Simulation summary

Within r2SCAN+rVV10, a surface Si atom (bonded to 4 Ni and Si, and to Cl of the adsorbate; 0.1 Å above the adsorbate-free surface's top heavy atom) beside reacted BCl3 (split into BCl2 (on Ni and Si) and Cl (on Si)) on bare NiSi(010), in the setting Pnma, whose b is the shortest axis (coverage 0.89 per nm²) (remark: the thin slab distorts; the surface is metastable, as it has a lower form; other products may be lower) is found to have a minimum bond distance r_min(Si–Ni) of 2.29 Å, a max. Si-Ni bond distance of 2.40 Å, a Si-Si bond distance of 2.52 Å and a Si(surface)-Cl(adsorbate) bond distance of 2.10 Å.